DFT results

Ag4LaMg8 [I4/mmm, No. 139], neutral vacant La site, 52-atom cell by SCAN -> density of states within about 0.4 eV of the Fermi energy 0.484 states/eV per atom
Fe3LaO9Sr2 [P-3m1, No. 164], neutral vacant Fe site (site 1 of 2), 45-atom cell, from the pure elements by r2SCAN -> formation enthalpy 4.4 eV
C2GaSeTi4 [P-6m2, No. 187] by PBEsol -> mean atomic volume 13 Å3/atom
CoGeNb [P6_3mc, No. 186], (11-20) facet, 6.0 Å film by PBEsol -> density of states within about 0.2 eV of the Fermi energy 0.954 states/eV per atom, spin polarization around the Fermi energy -18.57 %, largest atomic spin magnetic moment 0.562 Bohr magnetons
AsBiRh2 [P2_1/c, No. 14], (100) facet, 7.6 Å film by r2SCAN -> surface formation energy 0.6 J m⁻²
chalcopyrite zinc tin diphosphide, Se atom occupying a Sn lattice site, 1 in 10 by PBEsol -> energy of substitution 2.1 eV
Pt2ZnGa2, (100) film, about 14 Å thick (on the ordered crystal's own axes), with In for the outermost Ga by HSE06 -> work function φ 4.7 eV
CuHfMgZn [F-43m, No. 216], (110) facet, 6.7 Å film by HISS -> work function φ 4.4 eV